F atom adsorbed on the Ir(100) surface / rev-vdW-DF2 / adsorption-induced change in zero-point energy 0.04 eV / Bader charge on the adsorbate (net) -0.59 e / adsorption-induced work function shift Δφ for a surface area of 1.19 nm² per adsorbate 0.11 eV / highest harmonic wavenumber of the adsorbate 366 cm^-1
Rh(MeCp)(chd) adsorbed on Rh(100), chd: 1,3-cyclohexadiene / rev-vdW-DF2 (remark: an adsorbed state has a lower form, perhaps behind a barrier) / adsorption-induced change in zero-point energy -0.11 eV / Bader charge on the adsorbate (net) 0.12 e / adsorption-induced work function shift Δφ for a surface area of 1.82 nm² per adsorbate -1.43 eV / highest harmonic wavenumber of the adsorbate 3107 cm^-1
Al(CH3CH(CH2)CH3)2(hfac) adsorbed on Al/Cu-terminated θ-CuAl2(101), hfac: hexafluoroacetylacetonate / rev-vdW-DF2 (remark: the surface itself rearranges) / adsorption-induced change in zero-point energy -0.04 eV / Bader charge on the adsorbate (net) -1.64 e / adsorption-induced work function shift Δφ for a surface area of 1.88 nm² per adsorbate 0.13 eV / highest harmonic wavenumber of the adsorbate 3083 cm^-1
surface-bound NO on (210)-oriented HfSi (silicon termination, axial lengths b < c < a) / rev-vdW-DF2 / adsorption-induced change in zero-point energy 0.06 eV / Bader charge on the adsorbate (net) -1.82 e / adsorption-induced work function shift Δφ for a surface area of 1.07 nm² per adsorbate 0.44 eV / highest harmonic wavenumber of the adsorbate 873 cm^-1
HI adsorbed on the Si/Ti-terminated Ti₅Si₃(0001) surface / rev-vdW-DF2 (remark: the program warned about an electronic state; some starts fell apart, so it may be short-lived) / adsorption-induced change in zero-point energy 0.01 eV / Bader charge on the adsorbate (net) -0.29 e / adsorption-induced work function shift Δφ for a surface area of 1.44 nm² per adsorbate -0.22 eV / highest harmonic wavenumber of the adsorbate 1423 cm^-1